(Gd_Hf, V_O) defect pair at the 180° domain wall parallel to (010) in the polar orthorhombic Pca2₁ phase of Hf0.5Zr0.5O2, with the tetragonal pattern reversed and the polar layers in register, which is locally Pbca, cations ordered in planes that alternate along c, charge +1, defect at (0, 0, 0) and (0.25, -0.25, 0.25) of the non-polar parent's cell, 3-fold O site, one defect per 53 Å² of wall
functional: r2SCAN+rVV10
shortest bond length of Gd at its most favorable position at the domain wall: 2.15 Å
Gd Bader charge at the energetically favored wall site: 2.17 e
d_min(Gd) in the preferred domain: 2.14 Å
QTAIM (Bader) net charge of Gd in its favored domain: 2.17 e

gas-phase oxidative addition Ir(MeCp) + CH3CH2I → Ir(C2H5)(MeCp)I
functional: collision theory for hard spheres 5 Å across
remark: not checked against measurements; no saddle was found, and the real rate may be far lower; needs a change of spin, so may be far slower; may be far slower at low pressure; backside and radical paths weren't searched
decadic logarithm of an upper limit on the high-pressure rate constant k_∞ (cm³ molecule⁻¹ s⁻¹) on the singlet potential energy surface at 100 °C: -9.7
decadic logarithm of an upper limit on the high-pressure rate constant k_∞ (cm³ molecule⁻¹ s⁻¹) on the singlet potential energy surface at 200 °C: -9.6
decadic logarithm of an upper limit on the high-pressure rate constant k_∞ (cm³ molecule⁻¹ s⁻¹) on the singlet potential energy surface at 300 °C: -9.6
decadic logarithm of an upper limit on the high-pressure rate constant k_∞ (cm³ molecule⁻¹ s⁻¹) on the singlet potential energy surface at 400 °C: -9.5

gaseous pyrimidine
functional: binary-encounter-Bethe (BEB) theory on Hartree-Fock orbitals with an ωB97M-V threshold
remark: not checked against measurements
Maxwellian EII rate coefficient at kT_e = 2 eV: 2.2e-16 m³/s
Maxwellian EII rate coefficient at kT_e = 3 eV: 1.9e-15 m³/s
Maxwellian EII rate coefficient at kT_e = 5 eV: 1.3e-14 m³/s
Maxwellian EII rate coefficient at kT_e = 10 eV: 6.9e-14 m³/s

amorphous SiO2 with 4.1 OH per nm², reaction Mo(CO)6 → Mo(CO)5* + CO at a full inhibitor layer of butyltrihydroxysilane (bound by Si(nBu)(OH)3 + H* → SiC4H11O2* + H2O; 2.8 per nm²), less one molecule per cell,, 1.45 nm² cell, gas at 10 Pa
functional: transition-state theory on r2SCAN+rVV10
remark: not checked against measurements; an unconfirmed saddle; one patch of a glass that a learned potential made; the separated products may be too high; the slab has a lower form; with estimated vibrations
log10 of the net rate per site in s⁻¹ at 150 °C, ignoring competing reactions: -8.0
log10 of the net rate per site in s⁻¹ at 250 °C, ignoring competing reactions: -6.6
log10 of the net rate per site in s⁻¹ at 350 °C, ignoring competing reactions: -5.7

gas-phase dissociative ionization e⁻ + EtCpH → C5H5⁺ (SMILES [C]1=CC=CC1) + C2H5 + 2 e⁻, parent molecule: 1-ethylcyclopentadiene
functional: CCSD(T)//ωB97X-D3(BJ)
remark: a ground state's spin is unsure
thermodynamic threshold energy at 0 K: 12.84 eV

interstitial O2 in a-InGaZnO with In:Ga:Zn = 3:2:1, void-adjacent site where it sits as triplet O2 in charge state 0, neither O bonded to a metal
functional: HSE06 (relaxed in HSE06)
remark: a learned potential made the glass; not checked against measurements, and a related check on crystals missed; one site in one model
(0/−1) charge transition level below the CBM: -0.19 eV

O-site F in amorphous Ga-Zn mixed oxide ([Ga]:[Zn] = 1:2), on a threefold O site with Ga (1.86, 1.87 Å) and Zn (2.00 Å) neighbors in the defect-free host, Fermi energy at the conduction band edge, with respect to ½F2 and ½O2
functional: HISS
remark: a learned potential made the glass; not checked against measurements; one site in one model; includes a lasting rearrangement of the glass
defect formation energy, q = -1: 0.42 eV

the reaction Ni(CH3CH(CH2)CH3)Cl* → NiCl* + CH3CH(CH2)CH3* on Al/Ni-terminated NiAl(110)
functional: RPBE//rev-vdW-DF2
remark: this method puts whole depositions too far uphill
reaction energy at infinite separation of the adsorbed species: 0.50 eV

an O vacancy holding one H in amorphous In-Ga-Zn oxide (In:Ga:Zn = 2:1:1), mean over sites
functional: DFT (r2SCAN)
remark: a learned potential made the glass; not checked against measurements; the RPA puts such levels lower in energy; some of its traps are shallow in r2SCAN, and may ionise in a larger cell
(+1/−1) charge transition level below the CBM: -1.04 eV
depth of the ε(+1/-1) transition level below the CBM, after any downhill hop at each charge: -1.14 eV

C2H2 on a clean silicon (100) surface, p(2×2) reconstruction with asymmetric (buckled) dimers, associative (non-dissociative) adsorption at 0.85 nm⁻²
functional: r2SCAN+rVV10
adsorption-induced change in vacuum level, ΔE_vac: -0.36 eV

InGaZnO4 (P2/m), Co substituting for Ga, cation-ordered structure, total magnetic moment 3 μB for q = +1 and 4 μB for q = 0
functional: HISS
remark: the spin is unsure; this method missed its lab check
(+1/0) charge transition level above the VBM: 0.54 eV
(+1/0) charge transition level below the CBM: 3.50 eV

Ir(CH2CHCH2)(CO)3 + HCl → IrCl(CO)3 + CH3CHCH2 (gas-phase protonolysis)
functional: PBE0-D3(BJ)//ωB97X-D3(BJ)
remark: the same calculation in ωB97M-V missed its lab check on activation energies; part of the path wasn't followed, so the barrier may be higher
ΔH‡ (298 K, singlet path, vs. separated reactants): 27.8 kJ/mol

Ag at the Cu Σ3 (112)[1-10] symmetric tilt GB (fcc), solute replacing Cu at 1.1 Å from the GB plane, coverage of 1 atom per 0.63 nm²
functional: DFT (r2SCAN)
remark: this method missed its lab check
solute segregation energy, referenced to a substitutional site in bulk Cu (negative values favour segregation): -0.02 eV

Ir (Fm-3m), {100}-microfaceted close-packed step (A step) on the (111) surface, no reconstruction, monolayer-high, from the (112) vicinal surface with 6.3 Å wide terraces
functional: r2SCAN+rVV10 on rescaled PBEsol geometries
remark: such dipoles came out smaller than the few measured ones
step-induced dipole moment μ per edge repeat (μ > 0 lowers the work function): 0.119 D

surface reaction cyclo[C(CH2CH3)CH2CH2CH2CH2CH2](ads) → cyclo[C(CH2CH3)CH2CH2CH2CH2CH](ads) + H(ads) on Ru(10-15)
functional: RPBE//rev-vdW-DF2
E_a from the adsorbed reactant: 0.14 eV

3C-SiC, interstitial Mn diffusion, path: the lowest for long-range travel, charge +2
functional: DFT-PBEsol
remark: not checked against measurements
lowest principal value of the migration dipole tensor, P_saddle − ⟨P_ground⟩ with the ground state averaged over its orientations (positive when it dilates the lattice): -5.1 eV
ΔP_2 (ΔP_1 ≤ ΔP_2 ≤ ΔP_3), principal values of the saddle-point elastic dipole minus the orientation-averaged ground-state dipole, positive = expansive: 9.6 eV
max. principal value of the migration dipole tensor, transition state minus orientational average of the ground state (> 0 for expansion): 9.6 eV

reaction Mo((CH3)3CN)2Cl2* + AlH3* → Mo((CH3)3CN)2Cl* + AlH3Cl* on Mo(110)
functional: optB88-vdW//rev-vdW-DF2
remark: this method puts whole depositions too far uphill; a bond is so stretched that an adsorbate may be little more than its pieces
reaction energy at infinite separation of the adsorbed species: 0.41 eV

gas-phase dissociation NiF(dmamp)⁺ → Ni(dmamp)⁺ + F, dmamp: 1-dimethylamino-2-methyl-2-propoxo
functional: ωB97M-V//ωB97X-D3(BJ)
remark: not checked against measurements
ΔE of dissociation at 0 K: 3.27 eV

Zr adatom on CrB-structured ZrSi(111) with mixed Si–Zr termination, unreconstructed, termination with the lowest surface energy
functional: PBEsol + transition-state theory with r2SCAN vibrations
remark: the same calculation in r2SCAN missed its lab check on pure metals' adatoms; uses lower magnetic states in which it wasn't relaxed; the path runs obliquely to this direction
log10 of the defect diffusivity perpendicular to [1-10] in cm²/s at 300 °C: -9.2
log10 of the mass-transfer surface diffusivity δ_s·D_s in cm^3/s across [1-10] at 100 °C, stoichiometric composition: -57.1
log10 of the mass-transfer surface diffusivity δ_s·D_s in cm^3/s across [1-10] at 300 °C, stoichiometric composition: -40.2
log10 of the mass-transfer surface diffusivity δ_s·D_s in cm^3/s across [1-10] at 400 °C, stoichiometric composition: -35.5

gaseous ZrFCl3
functional: PBE0-D3(BJ)
dipole moment μ: 0.00 D
HOMO energy, E_HOMO: -9.69 eV
calculated HOMO/LUMO gap, ΔE_H-L: 7.22 eV
ZPVE: 15.1 kJ/mol
standard molar entropy at 298 K: 365 J/(mol K)
harmonic ν̃ of the most intense IR band: 427 cm⁻¹

gas-phase dissociation tBuSH → tBu + SH, parent molecule: tert-butanethiol
functional: r2SCAN-D4//ωB97X-D3(BJ)
remark: not checked against measurements
energy required to break the bond at T = 0 K: 2.74 eV

Al3Zr (Pm-3m), vacancy on the Al sublattice
functional: RPBE + dilute-defect thermodynamics
remark: the same calculation in r2SCAN missed its lab check on diffusion in compounds
apparent defect formation energy at 300 °C, stoichiometric composition: 0.54 eV
E_f^eff (300 °C, 0.2 at.% excess Al): 0.74 eV
E_f^eff (300 °C, 0.2 at.% excess Zr): 0.35 eV

bare Pt(111), inhibitor layer of butylphosphonic acid (bound by BuPO3H2 → PC4H10O3* + ½ H2), 1.67 nm² cell
functional: r2SCAN+rVV10
remark: this method missed its lab check on layers' densities and losses; the full layer is bonded otherwise than a lone molecule
incremental reaction energy per molecule from 4.2 to 4.8 molecules per nm²: -1.27 eV
incremental reaction energy per molecule from 4.8 to 5.4 molecules per nm²: 0.44 eV

Si2N2O (Cmc2_1), vacancy on the N sublattice, charge state 0, total spin 1/2, approximate point group C1
functional: DD-PBE0 on HSE06 geometries
remark: a lower, rearranged state exists; the state is in doubt
integrated spin density summed over all N sites: 0.18 electrons
integrated spin density summed over all O sites: 0.09 electrons
integrated spin density summed over all Si sites: 0.72 electrons